Ir₃InB (space group Pm3̄m); r²SCAN; formation energy per atom -0.13 eV/atom
Nb2SiTe4 (space group P21/c); r2SCAN+rVV10; formation energy per atom -0.56 eV/atom
As₂TeS₂ (space group P2₁); r2SCAN+rVV10; formation energy per atom -0.11 eV/atom
rubidium dimolybdate (space group P3̄m1); r²SCAN; formation energy per atom -2.18 eV/atom